Calculated properties

CaAl2HfO6 (space group #44), -1.2% uniaxial strain along [100]
functional: DFT-LDA
m_h* (harmonic average over directions): 1.096 mₑ

YNbO4 (space group #4), +2.25% uniaxial strain along [001]
functional: r2SCAN meta-GGA
m_h* (harmonic average over directions): 1.824 mₑ

Ge2ZrTiO6 (space group #107)
functional: revPBE
m_h* (harmonic average over directions): 0.744 mₑ

calcite-type GaBO3 (space group R-3c), +3% biaxial strain in the (10-10) plane, other dimensions held
functional: r2SCAN meta-GGA
remark: doubtful
m_h* (harmonic average over directions): 1.743 mₑ

Li8HfO6 (space group #148), +2% uniaxial strain along [0001]
functional: DFT (PBE)
m_h* (harmonic average over directions): 1.562 mₑ
E_strained − E_unstrained: 1.560 meV atom⁻¹
σ (uniaxial, tension positive): 3.049 GPa

BaSrTi2O6 (space group #107), -1.2% biaxial strain in the (001) plane
functional: GLLB-SC
remark: doubtful
m_h* (harmonic average over directions): 1.706 mₑ

Y2GaAlO6 (space group #187)
functional: DFT (PBEsol)
m_h* (harmonic average over directions): 1.152 mₑ
polycrystalline shear modulus in the Voigt-Reuss-Hill approximation: 79.93 GPa
E_Hill: 208.7 GPa
elastic stiffness c11: 257.1 GPa
elastic stiffness c12: 122.2 GPa

Y3Au3Sb4 (space group #220), -1.2% biaxial strain in the (001) plane
functional: DFT (PBEsol)
m_h* (harmonic average over directions): 0.918 mₑ
E_strained − E_unstrained: 3.478 meV atom⁻¹
average in-plane stress (tensile positive): -1.977 GPa

In2GaAlS6 (space group P-6m2)
functional: DFT (PBEsol)
m_h* (harmonic average over directions): 0.790 mₑ

ScPb2SbO6 (space group #44), -0.8% biaxial strain in the (100) plane
functional: DFT-LDA
m_h* (harmonic average over directions): 0.634 mₑ
E_strained − E_unstrained: 1.317 meV atom⁻¹
average in-plane stress (tensile positive): -2.026 GPa

Na2MgSe2 (space group #72), +2.4% uniaxial strain along [001]
functional: LAK
remark: doubtful
m_h* (harmonic average over directions): 0.724 mₑ

T2-MgAl2C2, -2.4% biaxial strain in the (11-20) plane, other dimensions held
functional: DFT (PBEsol)
remark: doubtful
m_h* (harmonic average over directions): 0.622 mₑ

brannerite-type CdV2O6 (space group #12), +3% biaxial strain in the (010) plane, other dimensions held
functional: r2SCAN+rVV10
m_h* (harmonic average over directions): 1.333 mₑ

matlockite-type BaFCl (space group #129), at 2 GPa
functional: PBEsol+D3
m_h* (harmonic average over directions): 1.329 mₑ

YSc6InN8 (space group #12)
functional: AM05
m_h* (harmonic average over directions): 0.379 mₑ

YLuTa2O8 (space group #3), -1.2% biaxial strain in the (010) plane
functional: DFT (PBEsol)
m_h* (harmonic average over directions): 1.940 mₑ
E_strained − E_unstrained: 4.143 meV atom⁻¹
average in-plane stress (tensile positive): -4.464 GPa

rhombohedral perovskite RbGeI3
functional: rSCAN
remark: doubtful: the k-mesh, or the interpolation on it, may be too coarse
m_h* (harmonic average over directions): 0.045 mₑ

KLi7O4 (space group P-43m)
functional: rSCAN
m_h* (harmonic average over directions): 3.297 mₑ

KNa2LiO2 (space group I4mm)
functional: r2SCAN meta-GGA
remark: doubtful
m_h* (harmonic average over directions): 2.732 mₑ

BaSrZr2O6 (space group Pmm2)
functional: DFT (PBEsol)
remark: doubtful
m_h* (harmonic average over directions): 1.392 mₑ

HgZnSiSe2S2 (space group #81), -1.5% biaxial strain in the (110) plane
functional: optB86b-vdW
m_h* (harmonic average over directions): 0.559 mₑ

SnO2 (space group #15)
functional: r2SCAN meta-GGA
remark: doubtful
m_h* (harmonic average over directions): 1.654 mₑ

InS, sheet, -1% biaxial strain in its plane
functional: DFT-LDA
m_h* (harmonic average over directions): 0.576 mₑ
E_strained − E_unstrained: 1.449 meV atom⁻¹
mean in-plane stress (σ_xx + σ_yy)/2 (negative in compression): -0.412 N/m

MgZnSn2O6 (space group #146), on the lattice of MgZnGe2O6
functional: DFT (PBE)
m_h* (harmonic average over directions): 1.795 mₑ